DFT results

Calculations on the (100) facet of TaPt2Ni in #59 (6.6 Å thick) with PBEsol yield a density of states N(E) averaged over approximately EF ± 0.2 eV of 0.480 states/eV per atom. Calculations on SrAg2Zn2 in P4/nmm with r2SCAN yield a density of states N(E) averaged over approximately EF ± 0.2 eV of 0.463 states/eV per atom. Calculations on the (010) surface of Ta4W3 in Cm (8.0 Å film) with r²SCAN+SOC yield a density of states N(E) averaged over approximately EF ± 0.2 eV of 0.797 states/eV per atom. With BLYP, we obtain for the (100) surface of LaIr2Ga2 in P4/nmm (6.4 Å film) a density of states N(E) averaged over approximately EF ± 0.2 eV of 0.601 states/eV per atom. Calculations on SrCuGe in #194 with LDA yield a density of states N(E) averaged over approximately EF ± 0.2 eV of 0.803 states/eV per atom. With r2SCAN, we obtain for the (11-20) facet of AuIn4Sb in #166 (9.2 Å thick) (remark: doubtful) a density of states N(E) averaged over approximately EF ± 0.2 eV of 0.334 states/eV per atom. With LDA, we obtain for HfNb2N in #129 a density of states N(E) averaged over approximately EF ± 0.2 eV of 0.813 states/eV per atom. Calculations on a (010) slab of Sc5HfZn6 (parent-cubic {110} orientation, thickness of about 14 Å, with replacement of the outermost scandium by yttrium) with HSE06 yield a density of states N(E) averaged over approximately EF ± 0.2 eV of 0.712 states/eV per atom. Calculations on the (110) facet of CaSc4Pd5 in #123 (7.0 Å thick) with r²SCAN+D3(BJ)-ATM yield a density of states N(E) averaged over approximately EF ± 0.2 eV of 0.602 states/eV per atom. Calculations on the (100) facet of ordered Hf0.8Ti0.2C in #87 (10.8 Å thick) with rev-vdW-DF2 yield a density of states N(E) averaged over approximately EF ± 0.2 eV of 0.197 states/eV per atom. With PBEsol, we obtain for the (11-20) facet of Zr2TiN in #194 (6.3 Å thick) a density of states N(E) averaged over approximately EF ± 0.2 eV of 1.359 states/eV per atom. Calculations on the (11-20) facet of Ru5Co3 in #156 (6.6 Å thick) with PBEsol yield a density of states N(E) averaged over approximately EF ± 0.2 eV of 1.434 states/eV per atom, a spin polarisation near the Fermi level of -16.60 % and a largest atomic spin magnetic moment of 1.805 μB.